First-principles data

- BeCuAgGeS4 (I-4, #82): HSE lowest zone-centre optic mode frequency (negative when imaginary) 70.66 cm^-1
- BaSiF6 (R-3m, #166), uniaxial [0001] strain of +3%: HSE calculated Eg^dir 9.863 eV, E_strain 3.339 meV per atom, σ (uniaxial, tension positive) 2.504 GPa
- BaPdH6 (R-3m), on the lattice of SrPdH6: GGA-PBEsol lowest zone-centre optic mode frequency (negative when imaginary) 113.2 cm^-1
- AgCu3Pt2 (P3m1): PET-OMat-S (machine-learned potential) incompressibility 163 GPa
- TiPdCuIn (F-43m): PET-OMat-S (machine-learned potential) cell volume per atom 16.1 Å³ per atom
- GeSc2Se4 (R3m, #160): rVV10 (remark: without LO-TO splitting) top zone-centre optical mode 273 cm^-1
- Sc4S (R-3m, #166): GGA-PBEsol incompressibility 65 GPa
- LaY2Cd (P4/mmm, #123), keeping the LaY2In lattice: DFT-LDA calculated band gap Eg 0.00 eV
- Ge3Si3C2 (Pmm2): HISS calculated Eg^dir 0.728 eV
- LaCuO2 (P63/mmc, #194), biaxial ε∥ = +0.5%, (0001) plane: PET-MAD-S 1.6 (machine-learned potential) E_strain 0.441 meV per atom, direction-averaged in-plane stress σip (positive for tension) 0.790 GPa
- Rh3P3ICl5 (P31m): r2SCAN+D3(BJ) cell volume per atom 21.0 Å³ per atom
- alpha-B6O: r²SCAN cell length a 5.377 Å, c 12.28 Å, crystal density 2.620 g/cm^3, average nearest-neighbor distance 1.577 Å, shortest O–neighbor distance in the first coordination shell 1.491 Å, distance from oxygen to the furthest atom in its first coordination sphere 1.491 Å; vs observed: a = 5.37, c = 12.31 Å (rhombohedral, hexagonal axes), density = 2.65 g/cm³ (B4C type, powder, calculated from cell for B12O2, X-ray density)
- LaAuSe2 (Pnnm, #58), under biaxial strain of -4.5% in the (010) plane, other dimensions fixed: optB88-vdW calculated band gap Eg 1.25 eV
- AlSiO3 (P-31m): r²SCAN lowest zone-centre optic mode frequency (negative when imaginary) 275.0 cm^-1, direction-averaged lattice contribution to the thermal conductivity at 300 K 59.30 W/m-K, phonon thermal conductivity perpendicular to the c-axis at 300 K 66.41 W/m-K, c-axis κ_lat at 300 K 45.08 W/m-K
- SrFeCoSi2 (I-4m2, #119): GGA-PBEsol elastic stiffness c33 93.15 GPa, elastic stiffness c44 79.73 GPa, νH 0.181, longitudinal sound velocity vl (polycrystalline) 5.801 km s⁻¹, polycrystalline shear wave velocity 3.619 km s⁻¹, Debye temperature from elastic wave velocities 470.5 K
- Ca3SnPb2Te6 (C2/m): HSE formation enthalpy -1.12 eV atom⁻¹